Co at the (10-11)[1-210] symmetric tilt grain boundary in hcp Ru, solute coverage 1.52 atoms/nm²; RPBE (remark: the same calculation in r2SCAN missed its lab check); impurity segregation energy at its preferred segregation site, relative to its preferred site in bulk ruthenium (negative if bound): -0.37 eV